Simulation summary

Within optB88-vdW//rev-vdW-DF2, RhF6 adsorbed on Rh(111) precovered with 5.0 C2H5 per nm² (1.01 nm² cell) (remark: the same calculation in rev-vdW-DF2 missed its lab check on clean surfaces) is found to have an adsorption energy (negative if bound) of -4.72 eV and a change in adsorption energy from the clean surface (positive if weaker) of -0.41 eV.
Within RPBE//rev-vdW-DF2, (CH3)2NNH2 on Ru(0001) precovered with C(CH2)3 (trimethylenemethane) at 2.9 per nm² (1.02 nm² cell, tmm: trimethylenemethane) (remark: the same calculation in rev-vdW-DF2 missed its lab check on clean surfaces) is found to have an adsorption energy (negative if bound) of 1.29 eV and a change in adsorption energy from the clean surface (positive if weaker) of 1.78 eV.